DFT results

When Ag2BiGeO5 (space group P-1) is calculated with r2SCAN+rVV10, the mass per unit volume is 7.40 g/cm³, the energy above the convex hull of competing phases is 75 meV atom⁻¹ and the E_coh is 4.04 eV atom⁻¹.

When Ca3ScAlSb4 (space group R3c) (spin polarization neglected) is calculated with r2SCAN, the atomic volume is 29.5 Å3/atom.